Simulation summary

Task: estimate the ωB97M(2)//PBE0-D3(BJ) result for the gas-phase reaction ZnCp2 → ZnCp + Cp (remark: not checked against measurements).
Answer: bond dissociation enthalpy at 298 K 253.9 kJ/mol

Q: What does HSE06 on r²SCAN geometries give for an O atom (bonded to 1 In and 3 Zn; 3.15 Å from the defect) at interstitial H (charge +1; as a hydroxyl; nearest metals Zn at 2.5 Å, Zn at 2.5 Å, Zn at 2.6 Å, Zn at 2.7 Å and Zn at 2.8 Å) in amorphous indium zinc oxide with an atomic In:Zn ratio of 1:5 (remark: such values missed their lab check; a learned potential made the glass; includes a lasting rearrangement of the glass)?
A: The quadrupole coupling C_Q of ¹⁷O is 2.65 MHz.

Q: What does LAK on r²SCAN geometries give for heavily molybdenum-doped ZnO (P63mc, 6.25% of the zinc replaced, 2.6×10²¹ dopant atoms/cm³) (periodically repeated neutral dopants, lattice constants fixed at the undoped r2SCAN values, no SOC) (remark: not checked against measurements)?
A: The dopant scattering potential for electrons (rms matrix element times cell volume, between states 0.60 Å⁻¹ apart and 1.05 eV from the band edge) is 20 eV Å³.

Task: estimate the ωB97M-V//ωB97X-D3(BJ) result for the gas-phase dissociative ionization e⁻ + InMe(NEtMe) → InMe⁺ + NEtMe + 2 e⁻ (remark: not checked against measurements).
Answer: thermochemical threshold energy at 0 K 8.43 eV